Computed values

MnFeCo6Ni6 (P-6) was studied in MEAM (force field), where its transverse speed of sound in a polycrystal equals 3.135 km/s and its elastic Debye temperature equals 466.8 K.